DFT results

According to r²SCAN, the (2 1 0) surface of tetragonal LaPd<sub>4</sub>Sb<sub>2</sub> in P4<sub>2</sub>/mnm, No. 136 has a surface energy of 1.00 J m⁻².

According to HSE, monoclinic ordered Mg<sub>0.25</sub>Cd<sub>0.25</sub>Zn<sub>0.5</sub>O in Pc, No. 7 has an average volume per atom of 12.9 Å^3/atom.

At the r²SCAN level, monoclinic SrMg<sub>3</sub>GeN<sub>4</sub> in Cm, No. 8 shows a magnetic moment per atom of 0.00 μB/atom.

At the AMSET without the carriers' screening of phonons (r2SCAN's bands fitted to HSE06's, with spin-orbit coupling) level, Cu2InAlSe2S2 in C2 shows an electron mobility at 900 K (AMSET) of 86 cm²/(V s), a maximum n-type power factor at 900 K (AMSET) of 7.0 μW/(cm K²), a S (AMSET, n<sub>e</sub> = 10¹⁹ cm⁻³, T = 900 K) of -233 uV/K, a peak dimensionless figure of merit for electron carriers at 900 K with an assumed phonon thermal conductivity κ<sub>ph</sub> of 0.47, an AMSET-calculated n-type mobility at 900 K along the axis with the second-highest mobility of 86 cm²/(V s) and an inverse electron lifetime due to polar phonons in the impurity-free crystal at 900 K of 85.9 per ps.

According to r²SCAN, the (0 0 1) surface of tetragonal CuGa<sub>2</sub>AsTe<sub>2</sub> in I-4m2, No. 119 (remark: may be polar) has a surface energy of 0.99 J m⁻².

According to r²SCAN, the (211) surface of RuBe4 in I4/m has a surface energy of 2.18 J m⁻².

According to r²SCAN, orthorhombic ordered Mg<sub>0.2</sub>Zn<sub>0.8</sub>Se in Cmc2<sub>1</sub>, No. 36 has a calculated smallest direct gap of 2.17 eV.

According to G₀W₀@r2SCAN, tetragonal Ti<sub>4</sub>NbIn<sub>3</sub> in P4/mmm, No. 123 (start: r²SCAN) has a G0W0 electron lifetime at 2 eV of 3.05 fs, a single-shot GW inelastic MFP of excited electrons at 2 eV of 0.7 nm, a τ<sub>h</sub> at 2 eV (G₀W₀) of 4.0 fs, an inelastic scattering length of holes at 2 eV in the G0W0 approximation of 1.3 nm and a single-shot GW inelastic MFP of excited electrons at 5 eV of 0.4 nm.

According to r2SCAN+rVV10, the (2 0 1) surface of orthorhombic Bi<sub>2</sub>TeSe<sub>2</sub> in Pnma, No. 62 has a surface energy of 0.32 J m⁻².

According to GGA-PBEsol, rhombohedral LaMg<sub>2</sub>Ni<sub>9</sub> in R-3m, No. 166 has an average linear CTE at 300 K from full quasi-harmonic PBEsol calculations of 12.1 ppm/°C and a degree of cancellation of the positive part of the thermal expansion by negative-γ phonon modes at 300 K with the PBEsol functional of 0.00 %.

At the r²SCAN level, monoclinic Sc<sub>4</sub>TiN<sub>5</sub> in C2/m, No. 12 shows an elastic shear modulus of 179 GPa and a Young's modulus E of 426 GPa.

At the r²SCAN level, the (0 1 0) surface of orthorhombic ordered Mg<sub>0.5</sub>Cd<sub>0.5</sub>Se in Pna2<sub>1</sub>, No. 33 shows a surface energy of 0.42 J m⁻².

According to r2SCAN, at 300 K with vibrations, hexagonal Fe<sub>3</sub>GaSn<sub>2</sub> in P6/mmm, No. 191 has an equilibrium volume at 300 K (r2SCAN + phonons) of 17.36 Å^3/atom.

According to r²SCAN, the (1 0 0) surface of orthorhombic SrCaGe in Pnma, No. 62 has an E<sub>vac</sub> − E<sub>VBM</sub> of 2.25 eV.

At the r²SCAN level, tetragonal Zr<sub>2</sub>NbSi<sub>2</sub> in P4/mbm, No. 127 shows an elastic shear modulus of 111 GPa and a Young's modulus E of 270 GPa.

According to r²SCAN, the (1 1 1) surface of antifluorite magnesium methanide has an E<sub>vac</sub> − E<sub>VBM</sub> of 3.01 eV.